Simulation summary

Formula & Symmetry & Functional & Result \\
\hline
lithium titanium sulfide Li₄Ti₃S₈ & #166 & r²SCAN, of the electrons alone, at long wavelengths & birefringence 1.866; refractive index 3.923 \\
cesium nickel hafnium telluride Cs₂Ni₃HfTe₆ & #166 & DFT (r2SCAN) & shear modulus 11 GPa; Young's modulus 28 GPa \\